Bi5AsSb2Se4Te8 [Pm] by r2SCAN+D3(BJ) => heat of formation -0.23 eV atom⁻¹
CsGaCl3 [P-1] by PBEsol => heat of formation -1.56 eV atom⁻¹
Sc2Cu2Sn [Cmmm] by HSE06 (remark: doubtful: it includes the strain energy of another functional's geometry) => heat of formation -0.45 eV atom⁻¹
Ti2ZrMoSe7Te [Pm] by rev-vdW-DF2 => heat of formation -0.92 eV atom⁻¹
hafnium disilicide (HfSi2) [P6222] by PET-OMAD-S (machine-learned potential) => heat of formation -0.59 eV atom⁻¹
Pb2CdI6 [P-31m], ultrathin sheet, 1 ML by rev-vdW-DF2 => heat of formation -0.83 eV atom⁻¹
Pt2Co5Cu [Cmmm] by r2SCAN => heat of formation -0.04 eV atom⁻¹
Ti2NbGe2 [P4/mbm] by r2SCAN => heat of formation -0.68 eV atom⁻¹
Ag4Au4Al [Cm] by SG4 (remark: doubtful: it includes the strain energy of another functional's geometry) => heat of formation -0.12 eV atom⁻¹
Cu2MoBr6 [R-3], sheet, 1 layer by PET-OMat-S (machine-learned potential) (remark: doubtful: it includes the strain energy of another functional's geometry) => heat of formation -0.55 eV atom⁻¹
Ti3Pt5 [P4/mmm] by r2SCAN => heat of formation -0.98 eV atom⁻¹
zirconium germanate (ZrGeO4) [P4/nbm] by SevenNet-l3i5 (machine-learned potential) => heat of formation -2.46 eV atom⁻¹
Mg8Rh3Au [C2/m] by PBEsol => heat of formation -0.38 eV atom⁻¹
chalcopyrite silver aluminum disulfide [I-42d] by PBEsol => heat of formation -0.76 eV atom⁻¹
TaW4Mo5 [P4/mmm] by PET-MAD-S 1.6 (machine-learned potential) => heat of formation -0.05 eV atom⁻¹
IrRhZnSi [F-43m] by optB86b-vdW (remark: doubtful: it includes the strain energy of another functional's geometry) => heat of formation -0.50 eV atom⁻¹
TeAsCl [P3m1] by PET-MAD-S 1.6+D3(BJ) (machine-learned potential) => heat of formation -0.40 eV atom⁻¹
Au3In2Sb [Cmcm] by PET-OMat-S (machine-learned potential) => heat of formation -0.19 eV atom⁻¹
Ni8Cu3 [C2/m] by optPBE-vdW (remark: doubtful: it includes the strain energy of another functional's geometry) => heat of formation 0.05 eV atom⁻¹
Ca2GeS4 [Fddd] by PBEsol => heat of formation -1.39 eV atom⁻¹
ordered In0.6Al0.4Sb [R3m] by r2SCAN => heat of formation -0.24 eV atom⁻¹
MgRh2In [Cmcm] by SCAN+rVV10 (remark: doubtful: it includes the strain energy of another functional's geometry) => heat of formation -0.60 eV atom⁻¹
MgAu2Sn [Fm-3m] by HSE06 (remark: doubtful: it includes the strain energy of another functional's geometry) => heat of formation -0.29 eV atom⁻¹
La2ZnGa2 [C2/m] by r2SCAN => heat of formation -0.64 eV atom⁻¹
AgBS2 [R3c] by mBEEF (remark: doubtful: it includes the strain energy of another functional's geometry) => heat of formation -0.39 eV atom⁻¹
In4B4P2SbAs5 [I-42m] by PET-OMAD-S (machine-learned potential) => heat of formation 0.15 eV atom⁻¹
KGeF2Cl [P21/m] by r2SCAN => heat of formation -2.25 eV atom⁻¹
Ba3Cu6Si2Ge [C2/m] by r2SCAN+SOC (remark: doubtful: it includes the strain energy of another functional's geometry) => heat of formation -0.29 eV atom⁻¹
LaSc3As4Te4 [Pm] by r2SCAN => heat of formation -1.19 eV atom⁻¹
RuRh4Al5 [P4/mmm] by vdW-DF-cx (remark: doubtful: it includes the strain energy of another functional's geometry) => heat of formation -1.00 eV atom⁻¹
Ca6Si2NF [Fm-3m] by LDA => heat of formation -1.28 eV atom⁻¹
AgZn2Ga [R3m] by HSE06 => heat of formation -0.01 eV atom⁻¹